DFT results

HSE06 run on MgAg₆Al (P-6m2, no. 187), V_Ag⁰ center (site 1 of 2), 24-atom simulation cell, with respect to the elemental phases (remark: doubtful: it includes the strain energy of another functional's geometry) finished: energy of formation = 0.73 eV
SevenNet-0 (machine-learned potential) run on Hf₄Zr₃CN₆ (Cm, no. 8), F_N center (site 6 of 6), 1/18 substitution finished: substitution energy E_sub = 0.20 eV
HSE06 run on CaMg₄Rh (Pmma, no. 51), Ag_Mg center (6-fold site), 1/16 substitution finished: electronic DOS in a window of about ±0.4 eV centered on the Fermi energy = 0.421 states/eV per atom
rev-vdW-DF2 run on Ti₃TaAl₂N₂ (P3m1, no. 156), Nᵢ⁰ center, cell size N_atoms = 32 finished: electronic DOS in a window of about ±0.4 eV centered on the Fermi energy = 0.423 states/eV per atom
r²SCAN+SOC run on V₂Ru₃Ir₃ (Pm, no. 6), neutral vanadium antisite on the Ru site (site 1 of 3), 32-atom simulation cell, with respect to the elemental phases finished: energy of formation = -0.60 eV
HISS+SOC run on LaYCu₂O₄ (P-3m1, no. 164), (11-20) facet, 5.5 Å slab finished: ionization potential = 4.86 eV
MS-B86bl run on ordered Mg₀.₄Cd₀.₆S₀.₄Se₀.₆ (Cm, no. 8), (010) facet, 4.2 Å slab finished: ionization potential = 6.09 eV
PBEsol run on Mg2FeH6 (Fm-3m), neutral Mg vacancy, 36-atom cell, from the pure elements finished: energy of formation = 4.51 eV
r2SCAN run on CaPt₂Ga₂ (P4/nmm, no. 129), V_Ca⁰ center, cell size N_atoms = 30 finished: average nearest-neighbor outward relaxation at the defect site = -0.015 Å, maximum atomic displacement in the host lattice = 0.090 Å
PBEsol run on Fe₃Pt (P6₃/mmc, no. 194) (remark: without LO-TO splitting) finished: ω_max(Γ) = 289 1/cm
r2SCAN run on Sn2SiGe2 (C2/m), (010) surface, 7.6 Å film finished: electronic DOS in a window of about ±0.2 eV centered on the Fermi energy = 0.469 states/eV per atom
rVV10 run on ordered In₀.₆₂₅Ga₀.₃₇₅Te₀.₂₅Se₀.₇₅ (Cm, no. 8) finished: B0 = 27 GPa